Computed values

DFT-LDA predicts that (La, Sb) co-doped anatase TiO2 (1 La_Ti + 1 Sb_Ti in 16 f.u.) (most stable configuration found, fully relaxed cell) (remark: the same calculation in r2SCAN+rVV10 missed its lab check; the rutile cell is partly reconstructed; the rutile cell can't hold a distortion that may lower it; these methods wrongly put other TiO2 phases below rutile) has an energy relative to the rutile phase of -7.2 meV per formula unit. DFT-LDA predicts that an α-PbO2-type (TiO2)_16 cell with La occupying 2 and W occupying 1 of the Ti positions (most stable configuration found, fully relaxed cell) (remark: the same calculation in r2SCAN+rVV10 missed its lab check; the rutile cell is partly reconstructed; the rutile cell can't hold a distortion that may lower it; the α-PbO2-type cell is partly reconstructed; these methods wrongly put other TiO2 phases below rutile; the α-PbO2-type cell's phonons weren't tested) has an energy relative to the rutile phase of -115.3 meV per formula unit. DFT-LDA predicts that an anatase TiO2 supercell of 16 formula units with 1 Gd substituting for Ti and 1 F for O (most stable configuration found, fully relaxed cell) (remark: the same calculation in r2SCAN+rVV10 missed its lab check; the rutile cell can't hold a distortion that may lower it; these methods wrongly put other TiO2 phases below rutile) has an energy relative to the rutile phase of -37.3 meV per formula unit. DFT (PBEsol) predicts that (Mg, Sb) co-doped anatase TiO2 (1 Mg_Ti + 2 Sb_Ti in 16 f.u.) (most stable configuration found, fully relaxed cell) (remark: the same calculation in r2SCAN+rVV10 missed its lab check; the rutile cell can't hold a distortion that may lower it; these methods wrongly put other TiO2 phases below rutile) has an energy relative to the rutile phase of -10.4 meV per formula unit. r2SCAN+rVV10 predicts that (Zn, W) co-doped anatase TiO2 (1 Zn_Ti + 1 W_Ti in 16 f.u.) (most stable configuration found, fully relaxed cell) (remark: this method missed its lab check; these methods wrongly put other TiO2 phases below rutile) has an energy relative to the rutile phase of 33.2 meV per formula unit.